DFT results

Boltzmann equation in PBEsol run on hexagonal GdInO3, temperature: 400 (remark: without scattering by spins) finished: mean lattice thermal conductivity at 400 K by the Boltzmann equation in PBEsol = 8.31 W/(m K), lattice thermal conductivity in its worst direction at 400 K by the Boltzmann equation in PBEsol = 7.97 W/(m K), ratio of the best direction's lattice thermal conductivity to the worst's at 400 K by the Boltzmann equation in PBEsol = 1.13